First-principles data

crystal & symmetry & functional & calculated electronic band gap [eV] & experiment \\
\hline
indium oxide (In$_2$O$_3$) & C2/m & PBEsol & 0.85 & In2O3 (bixbyite, Ia-3): band gap = 2.9 eV \\